SrFeNO2 in P4/mmm, at a pressure of 5 GPa by DFT-PBEsol → volume change -2.933 %
Al2PSb in R3m by DFT-PBEsol → ΔEf -0.26 eV atom⁻¹
cubic perovskite PbSnO3 by PET-OMat-S (machine-learned potential) → Hill shear modulus 79.09 GPa, Hill Young's modulus EH 200.6 GPa, elastic tensor component C11 258.9 GPa, elastic tensor component C12 86.76 GPa, elastic tensor component C44 74.74 GPa, νH 0.268
TaNbP2 in Pmm2 by PET-OMat-S (machine-learned potential) → bulk modulus B0 192 GPa